Computed values

Task: estimate the r2SCAN meta-GGA result for Fe3Co4Rh (P4/mmm).
Answer: interband ε2 (0.5 eV) 61, interband ε2 (0.75 eV) 36, interband ε2 (1 eV) 34, interband ε2 (1.25 eV) 25, interband ε2 (1.5 eV) 22 and interband ε2 (2 eV) 22

Task: estimate the r2SCAN+U result for CrSnO4 (No. 119).
Answer: electrons per atom (filled shells, O 2p) 4.9 and band centre from the Fermi level (filled shells, O 2p) -3.17 eV